Calculated properties

When an isolated slab with 8 metal-atom layers built from bulk ferroelectric Pca21 ZrO₂ in the (101) orientation (polar axis along c, under +1.5% biaxial strain, clean surfaces) is calculated with r²SCAN+rVV10 (remark: the same calculation in HSE06 missed its lab check; it may have no barrier to the lower form; only metastable; the k-mesh can miss a band edge), the bulk-referenced ionization potential of the positively polarized surface is 5.87 eV and the bulk-based ionization potential (IP) of the negative polar face is 7.13 eV. We ran one-shot HSE06 on r²SCAN+rVV10 orbitals and geometries on a free-standing (100) slab of monoclinic (P21/c) HfO₂ with 6 cation layers (H₂O adsorbed on both faces, 4 per 27 Å² on each) (remark: this method missed its lab check; some molecules are loosely bound and turn easily; sensitive to the arrangement of H; the k-mesh can miss a band edge) and found that its ionization energy from the bulk VBM averaged over both surfaces is 8.48 eV.